Simulation summary

Task: estimate the hybrid DFT (HSE06) result for a pair made of a vacant oxygen site and magnesium replacing silicon in alpha-quartz SiO$_{2}$ (total magnetization (μB): 0 for q = +2, 1 for q = +1, metastable minimum for q = +1) (remark: it has rearranged away from the named sites; an unsure charge correction).
Answer: offset ΔQ of the potential energy curve minima for charge states +2 and +1 9.01 amu^½ Å and maximum atomic displacement between charge states +2 and +1 1.06 Å

Task: estimate the DFT (r2SCAN) result for a pair made of hydrogen at an interstitial site and tantalum replacing hafnium in baddeleyite-type HfO$_{2}$ (total spin moment of 0 μB in the 0 charge state and 1 μB in the -1 charge state).
Answer: offset ΔQ of the potential energy curve minima for charge states 0 and -1 1.71 amu^½ Å and maximum atomic displacement between charge states 0 and -1 0.13 Å